First-principles data

transition-state theory on r²SCAN+rVV10 predicts that the reaction [C6H4N3]* + MoO2Cl2 → Cl* + [C6H4N3]MoO2Cl* at a full inhibitor layer of benzotriazole (bound by benzotriazole → C6H4N3* + ½ H2; 5.0 per nm²), less one molecule per cell, on clean TiN(100) surface (1.78 nm² supercell, gas pressure 10 Pa) (remark: not checked against measurements; an unconfirmed saddle; its electronic state is in doubt; with estimated vibrations) has a log10 of the prefactor of the reaction from the adsorbed state in s⁻¹ (400 °C) of 10.5 and a log10 of the rate constant of the reaction from the adsorbed state in s⁻¹ (400 °C) of 0.6.
r²SCAN on r²SCAN+rVV10 geometries gives a C atom (bonded to H, 2 C and Zr; one of 5 alike) of intact adsorbed ZrCp(NMe2)3 on clean RuAl(110) surface (surface concentration Γ = 1.00 nm⁻²) (remark: the hole is probably overscreened in this small cell; a charge-transfer final state, so the main line may lie higher) a Bader charge of C (with the core hole, counting its charge) of -1.28 e and an adsorbate's gain of Bader electrons with the core hole (which overstates the charge transfer) of 0.78.
CCSD(T)//ωB97X-D3(BJ) gives the SiF<sub>2</sub>Br + Br channel of gas-phase SiF<sub>2</sub>Br<sub>2</sub> dissociation (remark: not checked against measurements) a bond dissociation energy at 0 K of 4.09 eV.
transition-state theory on HSE06-D3(BJ)//r²SCAN+rVV10 gives the reaction O-[C3H9Si]* + MoCl5 → O-MoCl4* + [C3H9Si]Cl at a full inhibitor layer of (dimethylamino)trimethylsilane (bound by SiMe3(NMe2) + H* → SiC3H9* + C2H7N; 3.0 per nm²), less one molecule per cell, on hydroxylated ZrO<sub>2</sub>(-111) in the monoclinic phase, with 4.5 bridging OH/nm² (1.33 nm² supercell, gas pressure 10 Pa) (remark: not checked against measurements; an unconfirmed saddle; other bonds change too; with estimated vibrations) a log10 of the net rate per site in s⁻¹, ignoring competing reactions (250 °C) of 0.4, a log10 of the net rate per site in s⁻¹, ignoring competing reactions (400 °C) of 3.2 and a log10 of the net rate per site in s⁻¹, ignoring competing reactions (550 °C) of 3.9.
r²SCAN+rVV10 predicts that W<sub>i</sub> in zinc-blende InAs (remark: the spin is unsure; a lower state may be missing) has a unpaired electrons (charge +2) of 2 and a local moment on the W atom (charge +2, in its PAW sphere) of 1.45 μB.
r²SCAN+rVV10 with HSE06 band edges predicts that O<sub>P</sub> in cubic ordered InAs<sub>0.25</sub>P<sub>0.75</sub> [P-43m, #215] (ordered alloy, under the most favorable growth conditions for the defect, Δμ_O = -3.3 eV and Δμ_P = -0.7 eV relative to the elemental phases) (remark: not checked against measurements) has a formation energy with Fermi level at valence band top (charge +1) of 1.01 eV, a formation energy with Fermi level at valence band top (charge 0) of 1.95 eV, a formation energy with Fermi level at valence band top (charge -1) of 3.02 eV and a formation energy with Fermi level in mid gap of 1.59 eV.
PBE0-D3(BJ) on r²SCAN+rVV10 geometries gives the reaction Si-O + HF → Si-F + H-O of one molecule with one Si-O bond in amorphous-phase Hf<sub>2</sub>Si<sub>2</sub>O<sub>5</sub>N<sub>2</sub> (attack on Si bonded to 3 O and 1 N, cleaving one 1.62 Å bond to O that bridges 2 Si at 132°, site chosen for low TS energy) (remark: a learned potential made the glass; the molecule splits at another bond first; the attacked bond doesn't fully break) a theoretical gap of the cell at Γ (in the product) of 5.13 eV.
scalar-relativistic MP2 predicts that an isolated pair of neutral Si and Cr atoms (lowest electronic state found, head-on collision, by centre-of-mass energy) (remark: not checked against measurements) has a distance of closest approach (at 1 eV) of 1.806 Å, a distance of closest approach (at 3 eV) of 1.592 Å, a distance of closest approach (at 10 eV) of 1.412 Å, a distance of closest approach (at 30 eV) of 1.161 Å, a distance of closest approach (at 100 eV) of 0.905 Å and a distance of closest approach (at 1000 eV) of 0.4428 Å.
r²SCAN-D4//ωB97X-D3(BJ) predicts that gaseous RuFCl3⁻ (quartet, anion of: trichlorofluororuthenium) has an electronic energy of the sextet relative to the quartet of 0.41 eV.
r2SCAN gives Al<sub>0.75</sub>Sc<sub>0.25</sub>N (wurtzite), Ga content 8.33% of cation sites ((0001) growth plane, -2% biaxial strain, disorder represented by a single quasi-random Al<sub>32</sub>Sc<sub>12</sub>Ga<sub>4</sub>N<sub>48</sub> supercell) (remark: not checked against measurements) a static permittivity perpendicular to c (at fixed strain) of 9.00 and a static permittivity along c (at fixed strain) of 11.04.
r²SCAN+rVV10 predicts that a free-standing rock-salt (Fm-3m) MgO(210) slab with 19 cation layers (zero adsorbate coverage) (remark: not checked against measurements) has a mean cation Bader charge in cation layer 7 (counted from the surface, mean of both faces) of 1.67 e, a mean cation Bader charge in cation layer 8 (counted from the surface, mean of both faces) of 1.67 e, a mean cation Bader charge in cation layer 9 (counted from the surface, mean of both faces) of 1.67 e and a mean cation Bader charge in cation layer 10 (counted from the surface, mean of both faces) of 1.67 e.
transition-state theory on r²SCAN+rVV10 gives the reaction [CHO2]* + MoO2Cl2 → Cl* + [CHO2]MoO2Cl at a full inhibitor layer of HCOOH (bound by HCOOH + OH* → CHO2* + H2O; 4.1 per nm²) on amorphous SiO<sub>2</sub> surface with an OH density of 4.1 nm⁻² (1.45 nm² supercell, gas pressure 10 Pa) (remark: not checked against measurements; an unconfirmed saddle; one patch of a glass that a learned potential made; the slab has a lower form; with estimated vibrations) a Arrhenius activation energy of the reaction from the adsorbed state (400 °C) of 1.83 eV, a log10 of the prefactor of the reaction from the adsorbed state in s⁻¹ (400 °C) of 12.4, a log10 of the rate constant of the reaction from the adsorbed state in s⁻¹ (400 °C) of -1.3, a log10 of the reverse rate constant in s⁻¹ (400 °C) of 4.5 and a log10 of the reaction probability per collision (400 °C) of -11.7.
PBEsol on r²SCAN geometries predicts that Cd on Ru's site at the I1 stacking fault on (0001) in Ru [P63/mmc] (remark: not checked against measurements; the reference site may not be converged) has a segregation energy (on the site nearest the fault plane, negative if bound) of -0.510 eV.
PBEsol ΔSCF on r²SCAN geometries predicts that a Ta atom (bonded to 1 O at 2.15 Å and 5 N at 2.17 to 2.26 Å; in the electrode's outer plane) in a stack of amorphous HfO<sub>2</sub> layer between (001)-oriented TaN electrodes (remark: atoms' shifts narrowly missed their lab check; one small model of the interface) has a difference of the Ta 4f binding energy from that of gaseous TaF5 (the solid's counted from the Fermi level, and the gas's from the vacuum level) of -11.29 eV, a core-level Ta 4f binding-energy shift (relative to the mean line inside the electrode) of 0.05 eV, an initial-state part of the Ta 4f shift (relative to the mean line inside the electrode) of 0.04 eV and a final-state (screening) part of the Ta 4f shift (relative to the mean line inside the electrode) of 0.01 eV.
r²SCAN ΔSCF on HSE06 geometries predicts that an N atom (bonded to 1 H at 1.02 Å and 3 Ga at 1.95 to 1.96 Å; 0.7 Å into the GaN from the interface) in a stack of SiO2 on GaN(1-100) (remark: atoms' shifts narrowly missed their lab check; one small model of the interface) has a core-level N 1s binding-energy shift (relative to the mean line inside the GaN) of 1.07 eV.
r²SCAN+rVV10 predicts that HF adsorbed on fluorinated bixbyite Y<sub>2</sub>O<sub>3</sub>(111) with 9.3 F per nm² (intact molecule, surface coverage 0.52 nm^-2) (remark: one of several forms of this termination; at best metastable, as a reacted form is lower in r2SCAN+rVV10) has a shortest bond from adsorbate F to surface Y of 2.40 Å, a shortest hydrogen bond (F-H···F, from the adsorbate's H to the acceptor) of 1.37 Å and a largest change in F-H bond length on adsorption of 0.072 Å.
LDA gives Al/F co-substituted rutile TiO<sub>2</sub> (1 Ti-site Al and 1 O-site F per 8 f.u.) (most stable structure found, P1 symmetry, (110) film epitaxially constrained to SnO<sub>2</sub>, axes referred to ideal rutile with a ≤ b) (remark: not checked against measurements; the cell is polar, so this may be a frozen ferroelectric's response; undoped rutile TiO2 comes out much too soft; includes local shifts around the defects) an ionic polarization from formal charges of 21.2 μC/cm².
r²SCAN on HSE06 geometries predicts that Co<sub>Si</sub> in c-Si (charge 0, spin 1/2, about C3v symmetry, nucleus: Si with 4 Si at 2.35 to 2.36 Å, 5.91 Å from the atom with the most spin, mean of 3 alike) (remark: not fully relaxed; may be spin-contaminated) has a net spin on the atom (in its Voronoi cell) of 0.018 electrons.
r2SCAN predicts that an O atom (of a hydroxyl; neighbours In at 2.08 Å (which has 6 O), In at 2.18 Å (5 O), Zn at 2.27 Å (5 O); H at 1.010 Å; 1.01 Å from the defect) at interstitial H (charge +1; as a hydroxyl; nearest metals Zn at 2.5 Å, Zn at 2.5 Å, In at 2.5 Å, Ga at 2.8 Å and Ga at 2.8 Å) in a-In–Ga–Zn–O with cation ratio In:Ga:Zn = 4:2:3 (remark: not checked against measurements; a learned potential made the glass; without the cell's charged background, about 0.2 eV higher per unit of positive charge; with the core hole its sign may differ) has an initial-state O 1s binding-energy shift (relative to its element's mean in the defect-free film) of 0.41 eV and an initial-state O 1s binding-energy shift (relative to the same atom without the defect) of 0.47 eV.
r²SCAN+rVV10 predicts that an inhibitor layer of 1-hexyne (bound by BuCCH → C6H9* + ½ H2) on bare W(110) surface (surface cell area 1.48 nm²) (remark: this method missed its lab check on layers' densities and losses; the full layer's count is a toss-up) has a reaction energy per added molecule (from 4.7 to 5.4 per nm²) of -2.77 eV and a reaction energy per added molecule (from 5.4 to 6.1 per nm²) of -2.23 eV.
CCSD(T)//ωB97X-D3(BJ) predicts that the gas-phase dissociative ionization e⁻ + SiMe2(OiPr) → SiMe(OiPr)⁺ + CH3 + 2 e⁻ (remark: not checked against measurements) has a thermochemical threshold energy at 0 K of 9.96 eV.
PBEsol + Landauer transport predicts that Ru at the Σ3 (112)[1-10] symmetric tilt grain boundary in fcc Cu (substituting for Cu, 3.19 solute atoms per nm²) (remark: the same calculation in r2SCAN missed its lab check on pure metals' clean boundaries; may not be converged) has a specific resistance added to the clean boundary's of 0.469 fΩ m², a specific resistance of 0.573 fΩ m², a mean electron reflection probability of 39.3 % and a Landauer conductance per area of 0.6851 ×10¹⁵ S/m².
PBEsol predicts that the (221)[1-10] symmetric tilt grain boundary in rutile SnO2 (remark: from thin grains and few k-points, so it can be tenths of an eV off; the two grains' band edges are offset, which narrows the gap) has a highest occupied level relative to the bulk valence band maximum of 0.19 eV and a lowest empty level relative to the bulk conduction band minimum of -0.06 eV.
RPBE on rescaled rev-vdW-DF2 geometries gives the RhAl(110) slab with one Sn atom substituted at the Rh site 2.3 Å below its Al/Rh-terminated surface (remark: the same calculation in rev-vdW-DF2 missed its lab check on pure metals; metastable, as a structure with a displaced host atom lies over 1 eV lower) a substitution energy (Sn taken from solid α-Sn, Rh returned to solid Rh) of 3.45 eV and a segregation energy (from the like site 4.3 Å deep, negative if this site is favored) of -0.98 eV.
r²SCAN+rVV10 gives a neutral B atom on Ge's site in Ge(001)-(2×1)-H surface (1.28 nm² supercell) a mean length of the B atom's bonds to the host (in the sixth atomic layer) of 2.14 Å, a mean length of the B atom's bonds to the host (in the ninth atomic layer) of 2.14 Å and a mean length of the B atom's bonds to the host (in the top atomic layer, without that site's H) of 2.09 Å.
CCSD(T)//PBE0-D3(BJ) gives the gas-phase reaction Cu(OiPr) → CuH + Me2CO (remark: not checked against measurements) a reaction enthalpy at 298 K of 52.1 kJ/mol.
HSE06 on r²SCAN geometries predicts that a Zn atom (bonded to 4 O; 3.65 Å from the defect) at interstitial H (charge -1; as H on metal; nearest metals Zn at 1.7 Å, Zn at 1.7 Å, In at 2.8 Å, Ga at 3.0 Å and Zn at 3.4 Å) in a-In–Ga–Zn–O with cation ratio In:Ga:Zn = 1:1:4 (remark: such values missed their lab check; a learned potential made the glass; usually not the lowest form at this charge; the sign means little, as η is near 1) has a quadrupole coupling C_Q of ⁶⁷Zn of -16.8 MHz.
LAK ΔSCF on r²SCAN geometries predicts that an O atom (of a hydroxyl; neighbours Zn at 2.04 Å (which has 5 O), Zn at 2.10 Å (4 O), In at 2.32 Å (6 O); H at 0.970 Å; 0.97 Å from the defect) at interstitial H (charge +1; as a hydroxyl; nearest metals Zn at 2.4 Å, Zn at 2.4 Å, Zn at 2.4 Å, In at 2.5 Å and In at 2.7 Å) in a-InZnO (In:Zn = 1:3) (remark: a learned potential made the glass; without the cell's charged background, about 0.2 eV higher per unit of positive charge) has a core-level O 1s binding-energy shift (relative to its element's mean in the defect-free film) of 1.62 eV.
r2SCAN predicts that Br on O's site in monoclinic HfO2 [P21/c] (on the O site with 3 Hf neighbours at a mean 2.08 Å, net spin 0 μB at charge +3 and 1 μB at charge +2) (remark: it has rearranged away from the named sites; one charge is never the lowest (negative U)) has a mass-weighted displacement ΔQ between the charge states (+3/+2) of 6.54 amu^½ Å and a largest displacement of an atom between the charge states (+3/+2) of 0.52 Å.
HSE06-D3//r²SCAN+rVV10 gives NH<sub>3</sub> adsorbate on an AlN(10-10) slab whose top Al each carry one F and whose top N each carry one H (intact molecule, surface coverage 1.08 nm^-2) (remark: not checked against measurements) an adsorption energy (negative if bound) of -0.66 eV.
transition-state theory on rev-vdW-DF2//r²SCAN+rVV10 gives butyltrihydroxysilane adsorbed on amorphous Al<sub>2</sub>O<sub>3</sub> surface with an OH density of 7.2 nm⁻² (surface cell area 1.11 nm²) (remark: not checked against measurements; one patch of a glass that a learned potential made; the slab has a lower form) a Arrhenius activation energy of molecular desorption (250 °C) of 1.77 eV, a log10 of the rate constant of molecular desorption in s⁻¹ (150 °C) of 0.1, a log10 of the rate constant of molecular desorption in s⁻¹ (250 °C) of 4.1, a log10 of the rate constant of molecular desorption in s⁻¹ (350 °C) of 6.8 and a log10 of the rate constant of molecular desorption in s⁻¹ (450 °C) of 8.8.
r²SCAN on r²SCAN+rVV10 geometries gives an O atom (bonded to H and C, and to 2 Mo of the surface) of intact adsorbed EtOH on bare Mo(110) (coverage 0.89 per nm²) a Bader charge of O (ground state) of -1.26 e, a Bader charge of O (with the core hole, counting its charge) of -0.91 e and an adsorbate's gain of Bader electrons with the core hole (which overstates the charge transfer) of 0.56.